{"compound": "SrAgAuIn", "space_group": "R3m", "method": "r2SCAN", "field gradient Vzz (Sr) [×10²¹ V/m²]": -3.37, "field gradient's asymmetry (Sr)": 0.00, "quadrupole coupling size (Sr) [MHz]": 24.9, "highest NQR line (Sr) [MHz]": 4.15, "field gradient Vzz (Ag) [×10²¹ V/m²]": 11.2, "field gradient's asymmetry (Ag)": 0.00}
{"compound": "tetragonal BaSnAs2", "space_group": "I-42d", "method": "r2SCAN+rVV10 shifted to the HSE06 gap", "calculated onset above band gap [eV]": 0.29, "onset of direct absorption at 10 per μm [eV]": 2.12, "direct absorption at 589 nm [per μm]": 9.7, "efficiency of an ideal solar cell 0.5 μm thick by direct absorption [%]": 22.9}
{"compound": "cubic BaSrHfZrO6", "space_group": "F-43m", "method": "r2SCAN", "mean Bader basin volume (Ba) [Å³]": 22.1, "mean Bader basin volume (Sr) [Å³]": 17.7, "mean Bader basin volume (Hf) [Å³]": 9.7, "mean Bader basin volume (Zr) [Å³]": 9.7, "mean Bader basin volume (O) [Å³]": 14.2}
{"compound": "hexagonal FeCo6Ga", "space_group": "P-6m2", "method": "r2SCAN", "electrons per atom (filled shells, Fe 3d)": 6.7, "band centre from the Fermi level (filled shells, Fe 3d) [eV]": -2.87, "electrons per atom (filled shells, Co 3d)": 7.8, "band centre from the Fermi level (filled shells, Co 3d) [eV]": -2.72, "electrons per atom (filled shells, Ga 4s)": 1.3, "band centre from the Fermi level (filled shells, Ga 4s) [eV]": -8.05}